Ca1 F4 Sr1 (I4₁/amd, no. 141) by r²SCANh => calculated direct gap E_g,dir 8.790 eV